Calculated properties

| formula | symmetry | system | functional | remark | energy relative to the rock-salt phase [meV atom⁻¹] |
|---|---|---|---|---|---|
| h-MgO | - | - | WC | doubtful: it includes the strain energy of another functional's geometry | 64.51 |
| CsBr | P6_3/mmc, hexagonal | - | LDA | doubtful: it includes the strain energy of another functional's geometry | 72.66 |
| alpha-GeSe | Pnma | - | MACE-MPA-0 (machine-learned potential) | doubtful: it includes the strain energy of another functional's geometry | -13.78 |
| AsTe | P6_3/mmc, hexagonal | atoms initially in the NiAs-type arrangement | r2SCAN+D3(BJ) | doubtful | 114.9 |
| LiCl | P6_3mc, hexagonal | - | SevenNet-l3i5 (machine-learned potential) | - | -20.53 |
| gamma-GeTe | - | - | r2SCAN+rVV10 | doubtful: it includes the strain energy of another functional's geometry | -2.06 |
| YN | P-6m2, hexagonal | - | PBEsol | - | 473.0 |
| zinc-blende InSb | F-43m | - | PBEsol | - | -84.00 |
| NaCl | P63/mmc | started as P-62m | r2SCAN | doubtful: it includes the strain energy of another functional's geometry | 66.11 |
| LaTe | P63mc | - | AM05 | doubtful: it includes the strain energy of another functional's geometry | 646.0 |
| zinc blende LiBr | - | - | vdW-DF2 | - | -13.22 |
| CsCl-type RbBr | Pm-3m | - | PBEsol | - | 27.19 |
| CsCl | F-43m | - | PBE+D4 | doubtful: it includes the strain energy of another functional's geometry | 117.9 |
| PbTe | P6_3/mmc, hexagonal | - | WC | - | 144.9 |
| wurtzite MgSe | P63mc | - | PBE | - | -19.68 |
| AlSb | - | - | PBEsol | - | -158.3 |
| zinc-blende TiC | F-43m | - | GFN1-xTB (tight binding) | - | 276.1 |
| SrO | P63/mmc | started as wurtzite | PBE+D3 | - | 80.11 |
| wurtzite CdTe | - | - | PBEsol | - | -122.8 |
| TlI-type AgCl | - | - | r2SCAN | - | 29.86 |
| NbC | P6_3/mmc, hexagonal | - | PET-OMAD-S (machine-learned potential) | - | 57.95 |
| zinc blende BaS | - | - | PBE+D3(BJ) | doubtful: it includes the strain energy of another functional's geometry | 311.3 |
| zinc blende PbSe | - | - | r2SCAN+rVV10 | doubtful: it includes the strain energy of another functional's geometry | 312.5 |
| ScN | P-6m2 | - | PBEsol | - | 525.7 |
| SnSe | Pm-3m, cubic | - | WC | doubtful: it includes the strain energy of another functional's geometry | 203.2 |
| wurtzite MgS | P6_3mc, hexagonal | input geometry: Cmc2_1, No. 36 | WC | doubtful: it includes the strain energy of another functional's geometry | 71.19 |
| zinc blende KCl | - | - | PBEsol | doubtful: it includes the strain energy of another functional's geometry | 135.1 |
| δ′-NbN | P63/mmc | - | revPBE | doubtful: it includes the strain energy of another functional's geometry | -156.1 |
| NaF | F-43m | - | r2SCAN+rVV10 | - | 160.7 |
| WC-type VC | - | - | WC | doubtful: it includes the strain energy of another functional's geometry | 371.8 |
| VSe | P6_3/mmc, hexagonal | - | PET-OMat-S (machine-learned potential) | - | -217.2 |
| TaC | P63/mmc | - | r2SCAN | doubtful: it includes the strain energy of another functional's geometry | 160.3 |